First-principles data

Compound, Space group, Theory, Computed minimum direct band gap (G0W0+SOC) [eV], "Computed Eg,dir − Eg (G0W0+SOC) [eV]"
ZnBeS2, R3m, G₀W₀@r²SCAN (with r²SCAN's spin-orbit coupling added), 4.92, 0.49